Calculated properties

r²SCAN+U predicts that KNpO$_2$(NO$_3$)$_3$ (space group C2/c) has a magnetic moment per atom of 0.06 Bohr magnetons per atom.
r²SCAN+U predicts that KPu$_2$SnCl$_8$ (space group P2/m) has a magnetic moment per atom of 0.92 Bohr magnetons per atom.